DFT results

- Ca2RhAgN [P4/mmm]: DFT-r2SCAN resistivity at 300 K (a) 28 μΩ cm, resistivity at 300 K (c) 3.5 μΩ cm
- Ag2PdLa [Cmcm]: DFT-r2SCAN resistivity at 300 K (a) 22 μΩ cm, resistivity at 300 K (b) 61 μΩ cm, resistivity at 300 K (c) 19 μΩ cm
- Pt2Fe3 [P4/mmm]: DFT-PBEsol resistivity at 300 K (a) 4.6 μΩ cm, resistivity at 300 K (c) 6.8 μΩ cm
- ZrAgSn2 [P4/nmm]: PBEsol+SOC resistivity at 300 K (a) 26 μΩ cm, resistivity at 300 K (c) 41 μΩ cm
- ZnIrNiTi [I-4m2]: DFT-r2SCAN resistivity at 300 K (a) 59 μΩ cm, resistivity at 300 K (c) 4.7 μΩ cm